- CuBiS3 (space group R3c), under 6 GPa: rev-vdW-DF2 V/N 19 Å³ per atom
- W3MoSi8 (space group P2/m), -3% biaxial strain in the (010) plane: r2SCAN electronic DOS in a window of about ±0.4 eV centered on the Fermi energy 0.083 states/eV per atom, E_strain 50.27 meV/atom, average in-plane normal stress (+ tensile, − compressive) -21.44 GPa
- ZrGeSi2O8 (space group P3), under 8 GPa: r2SCAN theoretical lowest direct bandgap 5.396 eV
- ordered Ge0.25Sn0.75O2 (space group Pmmm): PBEsol ΔE_f -1.4 eV per atom
- GaAl6As5Sb2 (space group R3m), ε_biax = +1.6% in the (0001) plane: GFN1-xTB (tight binding) V/N 24 Å³ per atom
- ordered Hf0.5Ti0.5SSe, two-dimensional structure, biaxially strained in plane by -1.6%: optB86b-vdW work function Φ 5.6 eV
- SrNi2As2O8 (space group R-3): PBE+U unit-cell parameter a 5.001 Å, cell parameter along the c axis 22.76 Å
- SnZnO2 (space group P-4m2): SevenNet-l3i5 (machine-learned potential) ΔE_f -1.1 eV per atom